DFT results

compound & symmetry & case & functional & result \\
\hline
monoclinic ScAlN$_{2}$ & C2/m & -3% uniaxial strain along [001] & GGA-PBE & energy relative to the unstrained cell 10.73 meV/atom; uniaxial stress, positive in tension -11.68 GPa \\
BaGdAuSi3 & Fddd & - & PBE+U & lattice constant a 8.439 Å; lattice constant b 14.51 Å; lattice constant c 18.16 Å \\